Simulation summary

Compound  System  Method  Remark  Result
single H trapped at an O vacancy in amorphous Ga–Zn–O with an Ga:Zn cation ratio of 5:1  mean across sites  HSE06 hybrid DFT  a learned potential made the glass; not checked against measurements; the RPA puts such levels lower in energy; at some sites another trap is over 1 eV lower  (+1/-1) CTL below the CBM -0.07 eV; depth of the ε(+1/-1) transition level below the CBM, after any downhill hop at each charge -0.16 eV
interstitial O in amorphous InGaZnO4 of low density (5.24 g/cm³)  at a site where it rests at charge 0 as a peroxide ion, with O bonded to Ga at 1.89 Å, Zn at 2.11 Å, and O bonded to Ga at 1.93 Å, Zn at 2.18 Å  DD-PBE0  a learned potential made the glass; not checked against measurements, and a related check on crystals missed; a single hole may be bound too weakly; one site in one model; includes a lasting rearrangement of the glass; a lower form of another sort isn't counted  (-1/-2) CTL below the CBM 2.50 eV; (-1/-2) CTL above the VBM 1.24 eV
one Cl atom replacing one O atom in amorphous Ga-Zn oxide (Ga:Zn atomic ratio 1:1)  O site, first coordination shell in the undefected structure: 2 Ga (1.85, 1.89 Å) + 1 Zn (1.97 Å)  HISS  a learned potential made the glass; not checked against measurements; one site in one model; one of its charges may have a lower form; includes a lasting rearrangement of the glass  (+1/-1) CTL below the CBM 0.02 eV
one N atom replacing one O atom in amorphous Ga-Zn oxide (Ga:Zn atomic ratio 1:2)  on O site, pre-defect bond distances to Ga/Zn/Zn = 1.77/1.90/1.96 Å  HISS  a learned potential made the glass; not checked against measurements, and a related check on crystals missed; a single hole may be bound too weakly; one site in one model  donor ionization energy (+1/0) 1.46 eV; (0/-1) CTL below the CBM 0.94 eV; (+1/0) CTL above the VBM 2.20 eV; acceptor ionization energy (0/-1) 2.72 eV